3C-carborundum, Be incorporated on the Si sublattice, 3C polytype, charge -1, spin 1/2, about C3v symmetry, nucleus: Si with 4 C at 1.88 to 1.89 Å, 4.64 Å from the atom with the most spin, mean of 3 alike / PBEsol on HSE06 geometries / net spin on the atom (in its Voronoi cell) 0.005 electrons
hafnium(IV) oxide (Pca2$_1$), Sr–Ta defect pair ($\mathrm{Sr_{Hf}}$–$\mathrm{Ta_{Hf}}$), charge -2, spin 1/2, about C1 symmetry, nucleus: Hf with 7 O at 2.03 to 2.25 Å, 3.37 Å from the atom with the most spin / PBEsol on HSE06 geometries (remark: the electron may be partly the host's own) / net spin on the atom (in its Voronoi cell) 0.014 electrons